DFT results

Crystal & Symmetry & Functional & Bulk modulus B0 [GPa] \\
\hline
LaInW2O8 & I-4, no. 82 & r2SCAN & 68 \\